Task: estimate the HSE06 result for In₂Ra₃O₅F₂ in I4/mmm.
Answer: calculated direct gap Eg^dir 3.75 eV, calculated band gap including spin-orbit coupling 2.85 eV and calculated lowest direct bandgap including spin-orbit interaction 3.63 eV

Q: What does r2SCAN give for the Ti-Ni-Bi compound Ti₃Ni₄Bi₄ in I4̄2m?
A: The calculated direct gap Eg^dir is 0.97 eV and the calculated band gap including spin-orbit coupling is 0.51 eV.

Q: What does r2SCAN+U give for In2VF4 in I4/mmm?
A: The calculated direct gap Eg^dir is 0.71 eV.

Q: What does HSE06 give for Cs₂KC₂O₆ in C2/m?
A: The calculated direct gap Eg^dir is 0.12 eV.

Task: estimate the HSE06 result for BaGeSe₃ in P2₁/c.
Answer: calculated direct gap Eg^dir 2.61 eV and calculated band gap including spin-orbit coupling 2.50 eV

Q: What does HSE06 give for Sr₅As₃H in P6₃/mcm?
A: The calculated direct gap Eg^dir is 1.31 eV and the calculated band gap including spin-orbit coupling is 1.24 eV.

Q: What does HSE06 give for K₃YAs₂O₈ in P3̄m1?
A: The calculated direct gap Eg^dir is 5.97 eV and the calculated band gap including spin-orbit coupling is 5.87 eV.

Q: What does GW (G0W0@r2SCAN) give for Mg(NH3)2Cl2 in Imma?
A: The calculated direct gap Eg^dir is 8.30 eV, the quasiparticle renormalization factor Z at the VBM is 0.82 and the spectral weight of the quasiparticle peak at the CBM is 0.87.

Q: What does HSE06 give for GaBa₅LiN₃F₅ in Pnma?
A: The calculated direct gap Eg^dir is 2.29 eV and the calculated band gap including spin-orbit coupling is 2.29 eV.

Q: What does GW (G0W0@HSE06) give for PtSe (platinum selenide) in P4₂/mmc?
A: The calculated direct gap Eg^dir is 1.37 eV, the quasiparticle renormalization factor Z at the VBM is 0.79, the spectral weight of the quasiparticle peak at the CBM is 0.78 and the calculated lowest direct bandgap including spin-orbit interaction is 1.30 eV.

Task: estimate the HSE06 result for Fr₂PbCl₄ (francium lead chloride) in I4/mmm.
Answer: calculated direct gap Eg^dir 3.31 eV, calculated band gap including spin-orbit coupling 2.37 eV and calculated lowest direct bandgap including spin-orbit interaction 2.37 eV

Q: What does HSE06 give for SrZr6O2F22 in P63mc?
A: The calculated direct gap Eg^dir is 6.78 eV and the calculated band gap including spin-orbit coupling is 6.77 eV.

Task: estimate the HSE06 result for Ti₂SnTaO₈ (titanium tin tantalum oxide) in Cmmm.
Answer: calculated direct gap Eg^dir 1.18 eV and calculated band gap including spin-orbit coupling 1.18 eV

Q: What does r2SCAN+rVV10 give for C₅H₃NO₃S in Pna2₁?
A: The calculated direct gap Eg^dir is 2.08 eV.

Q: What does HSE06 give for Rb2MnSnCl6 in Fm-3m?
A: The calculated direct gap Eg^dir is 3.44 eV and the calculated band gap including spin-orbit coupling is 3.29 eV.

Q: What does HSE06 give for NaCeCl4 in P-1?
A: The calculated direct gap Eg^dir is 4.59 eV.

Q: What does r2SCAN+rVV10 give for TlPb₃Br₇ (thallium lead bromide) in C2/m?
A: The calculated direct gap Eg^dir is 3.06 eV and the calculated band gap including spin-orbit coupling is 2.40 eV.

Task: estimate the HSE06 result for KCeGeSe4 in P21.
Answer: calculated direct gap Eg^dir 2.55 eV

Q: What does HSE06 give for Sr2(O2)F2 in C2/m?
A: The calculated direct gap Eg^dir is 5.34 eV and the calculated band gap including spin-orbit coupling is 5.04 eV.

Q: What does HSE06 give for Fe₂RaOS₂ in Pmmn?
A: The calculated direct gap Eg^dir is 3.05 eV and the calculated band gap including spin-orbit coupling is 2.95 eV.

Q: What does HSE06 give for Rb₂PaU₂Se₆ (rubidium protactinium uranium selenide) in C2/m?
A: The calculated direct gap Eg^dir is 0.99 eV.

Task: estimate the HSE06 result for CaZrO₃ (calcium zirconium oxide) in R3̄c.
Answer: calculated direct gap Eg^dir 5.51 eV and calculated band gap including spin-orbit coupling 5.50 eV

Task: estimate the HSE06 result for NaTmBr₄ (sodium thulium bromide) in P2/m (remark: 4f levels left out).
Answer: calculated direct gap Eg^dir 4.54 eV

Q: What does HSE06 give for C8H12O8Si in P-421c?
A: The calculated direct gap Eg^dir is 6.52 eV and the calculated band gap including spin-orbit coupling is 6.52 eV.